DFT results

r²SCAN+rVV10 predicts that a free-standing HfO2 slab (parent phase: monoclinic P21/c, orientation: (-111), cation layers: 5) (surface cell: 1 × 2, adsorbates: none) (remark: not checked against measurements) has a mean cation Bader charge Q_B in cation layer 1 from the surface, averaged over the upper and lower faces of 2.62 e, a mean cation Bader charge Q_B in cation layer 2 from the surface, averaged over the upper and lower faces of 2.66 e and a mean cation Bader charge Q_B in cation layer 3 from the surface, averaged over the upper and lower faces of 2.65 e.
r²SCAN+rVV10 gives a free-standing Hf0.5Zr0.5O2 slab (parent phase: monoclinic P21/c, orientation: (110), cation layers: 10) (layered order with Hf and Zr each on every other plane, no surface passivation) (remark: not checked against measurements) a mean QTAIM charge of the cations in cation plane 1 from the surface with the higher vacuum level of 2.59 e, a mean QTAIM charge of the cations in cation plane 2 from the surface with the higher vacuum level of 2.64 e, a mean QTAIM charge of the cations in cation plane 3 from the surface with the higher vacuum level of 2.66 e, a mean QTAIM charge of the cations in cation plane 4 from the surface with the higher vacuum level of 2.66 e, a mean QTAIM charge of the cations in cation plane 5 from the surface with the higher vacuum level of 2.66 e and a mean QTAIM charge of the cations in cation plane 6 from the surface with the higher vacuum level of 2.66 e.
r²SCAN+rVV10 predicts that a wurtzite ZnO (10-10) slab model (space group P63mc, 6 cation layers, no substrate) (biaxially strained by +2%, no adsorbates) (remark: not checked against measurements) has a mean cation Bader charge Q_B in cation layer 1 from the surface, averaged over the upper and lower faces of 1.25 e, a mean cation Bader charge Q_B in cation layer 2 from the surface, averaged over the upper and lower faces of 1.26 e and a mean cation Bader charge Q_B in cation layer 3 from the surface, averaged over the upper and lower faces of 1.26 e.
r²SCAN+rVV10 predicts that a free-standing (101)-oriented anatase TiO2 film (I41/amd, 4 cation layers thick) ((2×1) surface cell of 39 Å², 2 NH3 adsorbed per side) (remark: not checked against measurements) has a mean cation Bader charge Q_B in cation layer 1 from the surface, averaged over the upper and lower faces of 2.32 e and a mean cation Bader charge Q_B in cation layer 2 from the surface, averaged over the upper and lower faces of 2.36 e.
r²SCAN+rVV10 predicts that a free-standing (100) film of 8 cation layers cut from polar orthorhombic (Pca21) ZrO2 (polar axis c, with 2 H2O taken up on each face per 26 Å² cell) (remark: not checked against measurements) has a mean cation Bader charge Q_B in cation layer 1 from the surface, averaged over the upper and lower faces of 2.67 e, a mean cation Bader charge Q_B in cation layer 2 from the surface, averaged over the upper and lower faces of 2.68 e, a mean cation Bader charge Q_B in cation layer 3 from the surface, averaged over the upper and lower faces of 2.68 e and a mean cation Bader charge Q_B in cation layer 4 from the surface, averaged over the upper and lower faces of 2.68 e.
r²SCAN+rVV10 predicts that a free-standing (101) film of 7 cation layers cut from rutile (P42/mnm) SnO2 (bare) (remark: not checked against measurements) has a mean cation Bader charge Q_B in cation layer 1 from the surface, averaged over the upper and lower faces of 2.47 e, a mean cation Bader charge Q_B in cation layer 2 from the surface, averaged over the upper and lower faces of 2.60 e, a mean cation Bader charge Q_B in cation layer 3 from the surface, averaged over the upper and lower faces of 2.60 e and a mean cation Bader charge Q_B in cation layer 4 from the surface, averaged over the upper and lower faces of 2.60 e.
r²SCAN+rVV10 gives a free-standing β-Ga2O3 (100) slab (C2/m phase) with 6 cation layers (indexing cell 12.2 × 3.0 × 5.8 Å, biaxial strain: +2%, adsorbates: none) (remark: not checked against measurements) a mean cation Bader charge Q_B in cation layer 1 from the surface, averaged over the upper and lower faces of 1.92 e, a mean cation Bader charge Q_B in cation layer 2 from the surface, averaged over the upper and lower faces of 1.96 e and a mean cation Bader charge Q_B in cation layer 3 from the surface, averaged over the upper and lower faces of 1.95 e.
r²SCAN+rVV10 gives free-standing Al2O3(100) (θ parent phase, C2/m, thickness of 6 cation layers) (indexed on a 11.8 × 2.9 × 5.6 Å cell, 2×1 cell, with 1 × (O added as a peroxide) on each face per 33 Å² cell) (remark: not checked against measurements) a mean cation Bader charge Q_B in cation layer 1 from the surface, averaged over the upper and lower faces of 2.50 e, a mean cation Bader charge Q_B in cation layer 2 from the surface, averaged over the upper and lower faces of 2.51 e and a mean cation Bader charge Q_B in cation layer 3 from the surface, averaged over the upper and lower faces of 2.51 e.